First-principles data

A neutral Sc_In center in ScInAl6N8 (scandium indium aluminum nitride) [P3m1] (64-atom cell, from the pure elements) was studied in PBEsol, where its E_f equals -4.0 eV. A neutral Te interstitial in La2AsTe [P4/mmm] (32-atom cell, from the pure elements) was studied in LDA (remark: doubtful: it includes the strain energy of another functional's geometry), where its E_f equals 0.2 eV. Within PET-OMAD-S (machine-learned potential), a neutral V_Zn center in ordered Hf0.5Zr0.5Zn2 [F-43m] (24-atom cell, from the pure elements) is found to have an E_f of 1.9 eV. A neutral La vacancy in hexagonal LaBr3 [P63/m] (24-atom cell, Br-rich) was studied in r2SCAN, where its E_f equals 2.0 eV. Within PET-OMAD-S (machine-learned potential), a neutral H_i center in Ni5InTe (nickel indium telluride) [P4/mmm] (28-atom cell, from the pure elements) is found to have an E_f of -0.2 eV. A neutral V_Ag center in Pd-Ag-Bi compound Pd5Ag2Bi [C2/m] (32-atom cell, from the pure elements) was studied in PBEsol, where its E_f equals 1.5 eV. A neutral Te_Zn center in ordered Cd0.5Zn0.5Te [P3m1] (36-atom cell, from the pure elements) was studied in PBEsol, where its E_f equals 2.3 eV. A neutral V_Ti center in Ti-Ta-Ru-Al compound Ti2TaRu6Al3 [P-3m1] (36-atom cell, from the pure elements) was studied in r2SCAN+D3(BJ), where its E_f equals 5.5 eV.